First-principles data

Calculations on an ordered monolayer of the sulfonic acid C10H5F17O3S (R-SO3H → RSO3* + H*, R = 1H,1H,2H,2H-perfluorodecyl, H* on a surface anion) on bare GaN(10-10) (3.04 molecules per nm², 1 per cell) with rev-vdW-DF2 (remark: this kind of calculation missed its lab check; such changes were mostly too negative) yield a work function shift ΔΦ on coating (vacuum-level step, excluding band bending) of 0.36 eV. With HSE06, we obtain for a complex of a Zr dopant on a Hf site and a C dopant on an O site in HfO₂ (hafnium oxide) [Pca2₁] (charge -1, spin 1/2, on the O site with 4 Hf at a mean 2.18 Å, about C1 symmetry, nucleus: Hf with 7 O at 2.04 to 2.25 Å, 4.22 Å from the atom with the most spin) (remark: this charge is never the stable one; the electron may be partly the host's own) a site spin magnetisation (Voronoi-cell integration) of 0.004 electrons and an atomic d spin population ρ_d (PAW sphere) of 0.004 electrons. Calculations on gaseous As(NEtMe)2(OH) (name: bis(ethylmethylamino)(hydroxy)arsine) with PBE0-D3(BJ)//ωB97X-D3(BJ) (remark: not checked against measurements) yield an IP_vert of 7.70 eV and an IE_ad of 7.14 eV. Calculations on the gas-phase ion-pair formation e⁻ + MgCp(OSiMe3) → Mg(OSiMe3)⁺ (rearranged) + Cp⁻ + e⁻ with B2GP-PLYP-D3(BJ)//ωB97X-D3(BJ) (remark: not checked against measurements) yield a thermochemical threshold at 0 K of 8.82 eV. With LAK on r²SCAN geometries, we obtain for an In atom (bonded to 4 O at 2.04 to 2.08 Å) in amorphous In-Zn-O with In:Zn = 1:3 (defect-free, quenched sample 7) (remark: such values missed their lab check, which had only other elements; a learned potential made the glass) a ¹¹⁵In nuclear quadrupole coupling constant (C_Q) of -181 MHz. With HSE06 ΔSCF on r²SCAN+rVV10 geometries, we obtain for a C atom (in C2H5Zn; bonded to 2 H, C and Zn) of the adsorbed product of the step O-H* + ZnEt2 → O-ZnEt* + C2H6 on hydroxylated (0001) surface of hexagonal La₂O₃ with 10.0 OH groups per nm² (coverage 0.83 per nm²) (remark: its lab check passed, but had no case like this; one of several forms of this termination; the surface is metastable, as it has a lower form; the product may have lower forms; a little less sure, as it converged slowly) a C 1s binding energy (referenced to the vacuum level of the adsorbate-free surface, calibrated to one measured line) of 287.48 eV. Calculations on the band of the O-H stretch of hydrogen-bonded OH bonded to Si (the higher in wavenumber of 2 such; one mode per cell) at the reacting site before the step O-H* + SiH3(NiPr2) → O-SiH3* + HNiPr2 on amorphous SiO₂ with a surface OH density of 4.1 nm⁻² (1.5 nm² cell) with r²SCAN+rVV10 (remark: not checked against measurements; one small patch, and a learned potential made the glass) yield an infrared intensity I_⊥ (per cell, field perpendicular to the surface plane) of 0.3 km/mol. Calculations on an O atom (neighbours Ga at 1.84 Å (which has 4 O), In at 2.07 Å (5 O), In at 2.15 Å (5 O)) in low-density a-InGaZnO₄ model with ρ = 5.53 g·cm⁻³ (defect-free, quenched sample 6, 1 eV broadening, energy scale calibrated to ZnO's measured peak) with r²SCAN with half a core hole (remark: not checked against measurements; a learned potential made the glass) yield an O K-edge XAS peak cross-section (1st of 3 peaks) of 0.96 Mb, a peak absorption cross section at the oxygen K edge (2nd peak out of 3) of 1.07 Mb and an O K-edge XAS peak height (absolute cross section, 3rd of 3 peaks) of 0.50 Mb.